First-principles data

Task: estimate the PBE0 result for K2SeCl4 (No. 139) (at the lattice parameters of K2TeCl4).
Answer: calculated smallest direct gap 4.275 eV

Task: estimate the GW (G₀W₀@HSE06) result for MgZn2S2Se (No. 156) (at the lattice parameters of CdZn2S2Se).
Answer: calculated band gap 3.3 eV

Task: estimate the DFT (LDA) result for VNb (No. 227) (at the lattice parameters of TaNb).
Answer: density of states within about 0.2 eV of the Fermi level 1.901 states/eV per atom and mean Fermi velocity 3.572 10⁵ m/s

Task: estimate the revTPSS result for ordered Ga0.25Al0.75Sb0.75As0.25 (No. 25) ((100) plane strained biaxially by -0.75%).
Answer: calculated smallest direct gap 0.662 eV

Task: estimate the DFT-r2SCAN result for RbCrTeS (No. 8) (remark: doubtful).
Answer: mean electron effective mass 0.46 electron masses

Q: What does DFT-r2SCAN give for ruthenium aluminide (No. 198)?
A: The density is 7.693 g/cm³, the mean distance to the nearest neighbour is 2.451 Å, the lattice constant a is 4.799 Å and the mean distance from the Ru site to its 7 nearest neighbours is 2.574 Å.
As measured, RuAl (CsCl type (B2), Pm-3m) has a density of 7.87 g/cm³ (theoretical density).

Task: estimate the WC result for BiSbGeO5 (No. 8).
Answer: calculated band gap 2.3 eV

Q: What does DFT-PBEsol give for CuSi (No. 221)?
A: The formation energy is 0.3 eV per atom.

Q: What does DFT-r2SCAN give for Ba2CuAgO3 (No. 8)?
A: The density is 5.345 g/cm³, the mean distance to the nearest neighbour is 2.056 Å, the lattice constant a is 13.66 Å, the lattice constant b is 4.057 Å, the lattice constant c is 5.766 Å and the β of the conventional cell is 106.1 °.

Task: estimate the r2SCAN+D3(BJ) result for ordered Ti0.5Zr0.5SSe (No. 164) (at p = 6 GPa) (remark: without LO-TO splitting).
Answer: highest zone-center phonon frequency 379 cm⁻¹

Q: What does DFT-PBEsol give for Ti3Ru (No. 71) (+2% (001) biaxial strain, out-of-plane dimension fixed)?
A: The density of states within about 0.2 eV of the Fermi level is 1.132 states/eV per atom, the mean Fermi velocity is 2.605 10⁵ m/s, the energy relative to the unstrained cell is 13.50 meV/atom and the mean in-plane stress, positive in tension is 6.742 GPa.

Q: What does DFT-PBEsol give for Pt5AlGe (P4/mmm)?
A: The volume is 15 Å³ per atom.